Relaxed structures from a DFT study of CH2 adsorbed on Al/Sc-terminated Al3Sc(111) precovered with 8.6 CH3 per nm²

They can include metastable forms and reference structures, such as a clean host or a free molecule. Learned potentials proposed many of the starting structures, and made any amorphous part.

A slab (Al48C11H32Sc16), relaxed in rev-vdW-DF2 with the first 32 atoms held:
107
Lattice="11.5808 0 0 -5.7904 10.0292 0 0 0 22.5" pbc="T T F"
Sc 0 0 6
Al 2.895 0 6
Sc 5.79 0 6
Al 8.686 0 6
Al -1.448 2.507 6
Al 1.448 2.507 6
Al 4.343 2.507 6
Al 7.238 2.507 6
Sc -2.895 5.015 6
Al 0 5.015 6
Sc 2.895 5.015 6
Al 5.79 5.015 6
Al -4.343 7.522 6
Al -1.448 7.522 6
Al 1.448 7.522 6
Al 4.343 7.522 6
Al 1.448 0.836 8.364
Al 4.343 0.836 8.364
Al 7.238 0.836 8.364
Al 10.133 0.836 8.364
Sc 0 3.343 8.364
Al 2.895 3.343 8.364
Sc 5.79 3.343 8.364
Al 8.686 3.343 8.364
Al -1.448 5.85 8.364
Al 1.448 5.85 8.364
Al 4.343 5.85 8.364
Al 7.238 5.85 8.364
Sc -2.895 8.358 8.364
Al 0 8.358 8.364
Sc 2.895 8.358 8.364
Al 5.79 8.358 8.364
Al 0.008 1.63 10.649
Al 5.803 1.641 10.721
Sc 2.893 1.65 10.743
Al 4.317 4.148 10.744
Al 1.423 4.175 10.742
Al -2.852 6.661 10.748
Al 2.9 6.655 10.691
Sc 5.809 6.673 10.712
Al -4.35 9.187 10.733
Al -1.417 9.216 10.74
Al 4.317 9.209 10.712
Sc 8.684 1.684 10.761
Al -1.455 4.181 10.763
Al 7.258 4.208 10.751
Sc 0.023 6.709 10.849
Al 1.47 9.15 10.764
Al 1.261 2.43 12.906
Al 4.354 7.431 12.884
Al 8.788 0.016 13.028
Al 7.112 2.445 13.021
Al 4.29 2.587 13.029
Al -4.391 7.671 13.006
Sc 5.823 0.013 13.144
Sc 11.521 0.006 13.072
Al -1.472 2.635 13.088
Al 0.063 4.996 13.113
Sc 2.841 5.034 13.14
Al 5.872 4.999 13.054
Al -1.611 7.535 13.114
Sc -2.901 5.05 13.212
Al 1.386 7.629 13.325
Al 2.927 0.109 13.362
C 3.078 6.989 14.353
C 9.778 0.181 14.901
C 6.637 1.631 14.932
C 3.706 3.312 14.914
C 6.449 8.358 14.868
C 9.514 3.326 15.002
C 0.817 4.885 15.039
C 6.503 5.083 15.034
H 3.13 6.115 15.033
C -2.007 6.731 15.027
H 10.746 0.697 15.089
H 3.126 7.81 15.078
C 0.593 8.593 15.079
H 5.658 1.174 15.162
H -5.111 9.405 15.215
H 2.785 2.875 15.319
H 3.772 4.362 15.254
H 1.852 4.604 15.257
H -2.961 6.276 15.334
H 5.528 7.899 15.257
H -0.357 9.12 15.29
C 3.036 0.275 15.436
H 9.078 0.865 15.39
H 6.552 2.622 15.398
H -1.982 4.36 15.367
H 7.5 4.748 15.363
H -4.3 7.912 15.432
H 7.375 1.082 15.526
H -1.21 2.829 15.486
H 4.527 2.843 15.475
H 8.62 2.888 15.456
H 0.243 4.072 15.504
H 5.829 4.372 15.528
H 6.319 6.054 15.506
H -2.065 7.73 15.483
H 4.008 9.295 15.509
H 0.654 5.798 15.629
H -1.205 6.207 15.558
H 0.448 7.62 15.57
H 1.388 9.1 15.646
H 3.953 0.734 15.831
H 2.2 0.899 15.793
H -2.857 9.331 15.933

A slab (Al48C11H32Sc16), relaxed in rev-vdW-DF2 with the first 32 atoms held:
107
Lattice="11.5808 0 0 -5.7904 10.0292 0 0 0 22.5" pbc="T T F"
Sc 0 0 6
Al 2.895 0 6
Sc 5.79 0 6
Al 8.686 0 6
Al -1.448 2.507 6
Al 1.448 2.507 6
Al 4.343 2.507 6
Al 7.238 2.507 6
Sc -2.895 5.015 6
Al 0 5.015 6
Sc 2.895 5.015 6
Al 5.79 5.015 6
Al -4.343 7.522 6
Al -1.448 7.522 6
Al 1.448 7.522 6
Al 4.343 7.522 6
Al 1.448 0.836 8.364
Al 4.343 0.836 8.364
Al 7.238 0.836 8.364
Al 10.133 0.836 8.364
Sc 0 3.343 8.364
Al 2.895 3.343 8.364
Sc 5.79 3.343 8.364
Al 8.686 3.343 8.364
Al -1.448 5.85 8.364
Al 1.448 5.85 8.364
Al 4.343 5.85 8.364
Al 7.238 5.85 8.364
Sc -2.895 8.358 8.364
Al 0 8.358 8.364
Sc 2.895 8.358 8.364
Al 5.79 8.358 8.364
Al 5.803 1.649 10.726
Al 0.016 1.675 10.694
Sc 8.686 1.663 10.749
Al -1.457 4.156 10.749
Al 1.428 4.179 10.716
Al 4.338 4.166 10.73
Al 7.259 4.214 10.735
Al -2.873 6.659 10.726
Sc -0.013 6.718 10.737
Al 2.914 6.653 10.716
Al -1.454 9.243 10.745
Al 1.434 9.182 10.717
Al 4.342 9.204 10.709
Sc 2.887 1.695 10.816
Sc 5.792 6.694 10.759
Al -4.347 9.214 10.75
Al 0.027 5.105 12.942
Al 7.162 2.415 13.006
Al 4.223 7.407 13.015
Al 1.412 7.644 13.022
Al -4.372 7.656 13.024
Al 3.045 9.974 13.019
Sc 5.832 0.008 13.133
Al 1.329 2.475 13.143
Al -1.483 2.587 13.06
Al 4.341 2.604 13.09
Sc 2.856 4.964 13.121
Al 5.915 4.98 13.057
Al -1.589 7.505 13.066
Sc 5.779 10.016 13.083
Sc -2.892 5.022 13.187
Al 2.961 0.078 13.328
C 1.058 4.134 14.371
C 9.836 0.155 14.903
C 6.72 1.542 14.902
C 3.724 6.67 14.932
C 6.597 8.403 14.906
C 3.886 3.227 15.024
C 9.599 3.266 14.997
H 1.84 4.574 15.019
C 6.714 5.08 14.995
C -1.739 6.631 14.991
C 0.915 8.367 14.952
H 10.816 0.657 15.073
H 0.336 3.802 15.125
H 5.731 1.129 15.161
H 2.803 6.104 15.17
H -0.005 8.909 15.242
H -4.936 9.466 15.204
H -1.858 4.301 15.344
H 3.795 4.283 15.317
H 7.662 4.61 15.299
C 3.299 0.133 15.387
H 7.453 0.933 15.439
H 9.161 0.853 15.404
H 6.701 2.518 15.41
H 3.012 2.709 15.434
H -0.878 6.068 15.382
H -2.657 6.17 15.388
H 0.781 7.381 15.426
H 3.499 7.629 15.418
H -4.113 7.979 15.428
H 5.71 7.97 15.381
H -1.132 2.744 15.467
H 8.705 2.857 15.479
H 5.966 4.456 15.505
H 6.678 6.061 15.482
H 4.542 6.21 15.501
H -1.714 7.604 15.504
H 1.747 8.855 15.477
H 4.064 9.277 15.52
H 4.763 2.882 15.587
H 4.23 0.571 15.769
H 2.489 0.75 15.81
H -2.581 9.172 15.848

A slab (Al48C11H32Sc16), relaxed in rev-vdW-DF2 with the first 32 atoms held:
107
Lattice="11.5808 0 0 -5.7904 10.0292 0 0 0 22.5" pbc="T T F"
Sc 0 0 6
Al 2.895 0 6
Sc 5.79 0 6
Al 8.686 0 6
Al -1.448 2.507 6
Al 1.448 2.507 6
Al 4.343 2.507 6
Al 7.238 2.507 6
Sc -2.895 5.015 6
Al 0 5.015 6
Sc 2.895 5.015 6
Al 5.79 5.015 6
Al -4.343 7.522 6
Al -1.448 7.522 6
Al 1.448 7.522 6
Al 4.343 7.522 6
Al 1.448 0.836 8.364
Al 4.343 0.836 8.364
Al 7.238 0.836 8.364
Al 10.133 0.836 8.364
Sc 0 3.343 8.364
Al 2.895 3.343 8.364
Sc 5.79 3.343 8.364
Al 8.686 3.343 8.364
Al -1.448 5.85 8.364
Al 1.448 5.85 8.364
Al 4.343 5.85 8.364
Al 7.238 5.85 8.364
Sc -2.895 8.358 8.364
Al 0 8.358 8.364
Sc 2.895 8.358 8.364
Al 5.79 8.358 8.364
Al 1.425 9.185 10.636
Al 0.003 1.637 10.738
Sc 2.892 1.7 10.713
Al 5.814 1.679 10.706
Al 1.438 4.223 10.732
Al 4.313 4.189 10.731
Al 2.899 6.676 10.731
Al -4.374 9.175 10.735
Al -1.469 9.208 10.675
Sc 8.683 1.646 10.8
Al -1.489 4.186 10.758
Al 7.263 4.209 10.754
Al -2.871 6.712 10.791
Sc -0.041 6.702 10.783
Sc 5.798 6.673 10.765
Al 4.333 9.199 10.753
Al 2.937 0.067 12.897
Al 1.458 7.662 12.913
Al 1.347 2.42 13.034
Al 7.148 2.414 13.025
Al 4.308 2.637 13.013
Al 4.262 7.402 13.04
Sc -0.005 10.001 13.003
Al -1.473 2.609 13.096
Al 5.93 4.946 13.069
Al 0.114 4.975 13.077
Al -4.366 7.64 13.063
Sc 2.884 5.025 13.155
Sc -2.842 5.061 13.239
Al 2.961 9.896 13.159
Sc 5.772 10 13.192
Al -1.408 7.494 13.381
C -1.705 9.339 14.358
C 6.67 1.508 14.883
C 3.836 6.58 14.946
C 1.126 1.599 14.957
C 3.85 3.071 15.002
C 6.704 4.957 15.016
C 0.981 5.238 14.964
C 6.708 8.362 14.982
H -0.95 9.88 14.964
H 6.754 0.42 15.085
C 9.666 3.126 15.057
H -2.372 8.958 15.137
C 3.645 9.867 15.13
C -1.838 6.494 15.207
H 0.277 0.985 15.296
H 2.9 3.504 15.335
H 1.989 4.957 15.296
H 7.675 5.394 15.303
H 3.913 5.524 15.253
H 0.854 6.273 15.315
H 5.73 8.758 15.291
H 2.026 1.126 15.374
H 5.773 1.869 15.391
H 7.52 1.923 15.441
H 3.799 2.041 15.391
H 8.816 3.749 15.37
H 2.928 6.992 15.408
H 10.367 0.282 15.508
H 9.442 2.146 15.491
H 0.97 2.539 15.511
H 4.656 3.583 15.541
H 6.667 3.959 15.47
H -1.735 5.455 15.542
H 4.688 7.04 15.463
H 6.745 7.386 15.486
H 3.592 8.85 15.527
H -4.116 8.988 15.469
H -1.032 3.495 15.592
H 0.338 4.606 15.593
H 5.992 5.578 15.576
H -0.956 6.995 15.639
H 8.658 0.402 15.659
H -2.703 6.942 15.715

A slab (Al48C11H32Sc16), relaxed in rev-vdW-DF2 with the first 32 atoms held:
107
Lattice="11.5808 0 0 -5.7904 10.0292 0 0 0 22.5" pbc="T T F"
Sc 0 0 6
Al 2.895 0 6
Sc 5.79 0 6
Al 8.686 0 6
Al -1.448 2.507 6
Al 1.448 2.507 6
Al 4.343 2.507 6
Al 7.238 2.507 6
Sc -2.895 5.015 6
Al 0 5.015 6
Sc 2.895 5.015 6
Al 5.79 5.015 6
Al -4.343 7.522 6
Al -1.448 7.522 6
Al 1.448 7.522 6
Al 4.343 7.522 6
Al 1.448 0.836 8.364
Al 4.343 0.836 8.364
Al 7.238 0.836 8.364
Al 10.133 0.836 8.364
Sc 0 3.343 8.364
Al 2.895 3.343 8.364
Sc 5.79 3.343 8.364
Al 8.686 3.343 8.364
Al -1.448 5.85 8.364
Al 1.448 5.85 8.364
Al 4.343 5.85 8.364
Al 7.238 5.85 8.364
Sc -2.895 8.358 8.364
Al 0 8.358 8.364
Sc 2.895 8.358 8.364
Al 5.79 8.358 8.364
Al 5.802 1.648 10.745
Al 0.016 1.679 10.709
Al -1.476 4.194 10.72
Al 1.46 4.211 10.738
Al 4.296 4.161 10.72
Al 7.251 4.219 10.688
Al 2.911 6.68 10.738
Sc 5.766 6.691 10.688
Al -4.376 9.181 10.682
Al 1.418 9.202 10.73
Al 4.348 9.22 10.716
Sc 2.887 1.638 10.811
Sc 8.694 1.678 10.764
Al -2.91 6.713 10.788
Sc 0.01 6.694 10.758
Al -1.451 9.212 10.768
Al 5.877 4.894 12.92
Al 1.348 2.428 13.025
Al 7.149 2.434 13.041
Al -1.473 2.661 13.036
Al 0.13 4.97 13.037
Al 4.31 7.452 13.039
Al 1.445 7.694 13.034
Al 3.053 9.998 13.023
Sc 0.011 0.015 13.072
Al 4.309 2.616 13.096
Sc 8.66 5.032 13.128
Al -1.495 7.438 13.06
Al 7.179 7.546 13.148
Sc 5.788 0.014 13.197
Sc 2.914 5.036 13.173
Al -2.851 9.871 13.181
C 6.914 5.872 14.371
C 0.889 1.626 14.922
C 4.097 9.902 14.898
C 6.893 1.696 14.985
C 4.019 3.33 15.045
C 9.551 3.338 14.956
C 0.962 4.996 14.969
H 6.1 6.206 15.02
C -1.862 6.746 14.991
C 3.895 6.754 14.998
C 0.931 8.425 14.962
H 7.622 5.454 15.11
H 5.061 9.363 15.053
C -2.154 10 15.134
H 0.961 0.556 15.196
H 8.641 3.912 15.209
H 6.014 1.137 15.336
H 1.906 5.476 15.274
H -1.91 5.687 15.275
H -0.056 8.803 15.263
H 7.764 1.213 15.442
H 0.005 2.036 15.423
H 1.761 2.071 15.423
H 4.908 3.849 15.435
H 3.133 3.88 15.397
H 4.03 5.722 15.352
H -2.752 7.222 15.42
H 3.403 9.233 15.418
H 4.649 0.245 15.459
H 9.95 0.782 15.508
H 9.339 2.389 15.458
H 6.767 2.672 15.484
H -1.196 3.803 15.496
H 0.938 4.016 15.459
H 0.207 5.609 15.477
H -0.989 7.12 15.538
H 3 7.161 15.481
H 4.738 7.294 15.458
H 0.972 7.45 15.466
H 1.671 9.059 15.463
H 3.006 0.72 15.623
H 3.957 2.376 15.587
H -2.373 9.043 15.619

A slab (Al48C10H30Sc16), relaxed in rev-vdW-DF2 with the first 32 atoms held:
104
Lattice="11.5808 0 0 -5.7904 10.0292 0 0 0 22.5" pbc="T T F"
Sc 0 0 6
Al 2.895 0 6
Sc 5.79 0 6
Al 8.686 0 6
Al -1.448 2.507 6
Al 1.448 2.507 6
Al 4.343 2.507 6
Al 7.238 2.507 6
Sc -2.895 5.015 6
Al 0 5.015 6
Sc 2.895 5.015 6
Al 5.79 5.015 6
Al -4.343 7.522 6
Al -1.448 7.522 6
Al 1.448 7.522 6
Al 4.343 7.522 6
Al 1.448 0.836 8.364
Al 4.343 0.836 8.364
Al 7.238 0.836 8.364
Al 10.133 0.836 8.364
Sc 0 3.343 8.364
Al 2.895 3.343 8.364
Sc 5.79 3.343 8.364
Al 8.686 3.343 8.364
Al -1.448 5.85 8.364
Al 1.448 5.85 8.364
Al 4.343 5.85 8.364
Al 7.238 5.85 8.364
Sc -2.895 8.358 8.364
Al 0 8.358 8.364
Sc 2.895 8.358 8.364
Al 5.79 8.358 8.364
Al 0.009 1.617 10.651
Al 5.819 1.646 10.726
Sc 2.902 1.657 10.743
Al 1.423 4.175 10.734
Al 4.34 4.151 10.744
Al 2.911 6.629 10.667
Sc 5.803 6.685 10.72
Al -4.337 9.183 10.744
Al -1.428 9.227 10.739
Al 1.462 9.167 10.742
Al 4.326 9.187 10.725
Sc 8.697 1.684 10.786
Al -1.458 4.174 10.768
Al 7.25 4.216 10.771
Al -2.856 6.662 10.751
Sc 0.01 6.709 10.806
Al 1.269 2.405 12.894
Al 4.186 7.396 12.936
Al 7.127 2.456 13.042
Al 4.305 2.603 13.039
Al -4.378 7.665 13.011
Al 3.023 10.015 13.046
Sc 5.843 0.022 13.142
Al -1.433 2.637 13.131
Al 0.1 5.012 13.072
Sc 2.856 4.975 13.112
Al 5.84 5.083 13.141
Al -1.585 7.541 13.11
Al 1.49 7.645 13.134
Sc 5.743 10.003 13.09
Sc -2.9 5.056 13.234
Al 2.95 0.112 13.376
C 9.755 0.099 14.932
C 6.648 1.592 14.94
C 3.711 3.403 14.901
C 6.487 8.349 14.875
C 1.038 4.978 14.96
C -1.981 6.806 15.045
C 0.882 8.439 14.998
C -1.898 3.34 15.061
C 6.609 5.065 15.077
H 10.735 0.569 15.16
H 5.651 1.171 15.17
H 3.764 4.478 15.18
H 1.981 5.502 15.225
H -0.049 8.995 15.24
H -5.089 9.394 15.233
H 2.799 2.983 15.343
H 5.569 7.873 15.252
C 3.06 0.317 15.446
H 9.072 0.786 15.443
H 6.61 2.575 15.433
H 1.07 3.98 15.42
H -1.907 4.397 15.372
H 7.589 4.642 15.359
H -2.904 6.289 15.351
H -4.259 7.914 15.442
H 7.37 1.001 15.514
H -0.968 2.96 15.519
H 4.543 2.969 15.474
H 0.292 5.546 15.529
H 0.71 7.472 15.493
H -2.112 7.813 15.468
H 1.703 8.921 15.546
H 3.932 9.171 15.474
H 8.85 2.842 15.574
H 5.901 4.384 15.568
H 6.508 6.026 15.593
H -1.162 6.356 15.616
H 3.996 0.737 15.842
H 2.253 0.99 15.778
H -2.887 9.393 15.968
